[r2SCAN molecular dynamics] reconstructed amorphous InGaZnO4 with OH, then OH replaced by F at 6.9 per nm², recoil ejection of GaF from the surface, kick along the outward normal to the group GaF as a whole with ligands that it shared with its neighbours, which has 3 Ga-O, 1 Ga-F and 1 F-In bonds to the surface and whose Ga lies 1.70 Å below the highest atom, 1.16 nm² cell at 0 K, one trajectory after a recoil of 14.17 eV, the departing fragment being the kicked atoms with any ligands that hung on them, less any that have broken away (remark: a learned potential made the glass): rise of the leaving fragment at t = 9.58 fs = 0.52 Å, rise of the leaving fragment at t = 20.52 fs = 1.04 Å, rise of the leaving fragment at t = 32.73 fs = 1.55 Å, rise of the leaving fragment at t = 46.6 fs = 2.07 Å, rise of the leaving fragment at t = 61.71 fs = 2.58 Å, rise of the leaving fragment at t = 78.16 fs = 3.08 Å
[r2SCAN molecular dynamics] a-HfO2 with an areal OH density of 6.7 nm⁻², recoil ejection of Hf(OH) from the surface, E_recoil = 21.96 eV applied to Hf(OH) as a whole along the outward surface normal, 5 Hf-O surface bonds, Hf 3.64 Å below the topmost atom, 1.19 nm² cell, 0 K, single trajectory, desorbing fragment = kicked atoms and any ligands dragged along, minus those lost (remark: may be off, as the trajectory didn't conserve energy well; a learned potential made the glass): rise of the leaving fragment at t = 11.8 fs = 0.54 Å, rise of the leaving fragment at t = 23.8 fs = 1.05 Å, rise of the leaving fragment at t = 35.8 fs = 1.52 Å, rise of the leaving fragment at t = 50.8 fs = 2.03 Å, rise of the leaving fragment at t = 65.8 fs = 2.50 Å, rise of the leaving fragment at t = 83.31 fs = 3.02 Å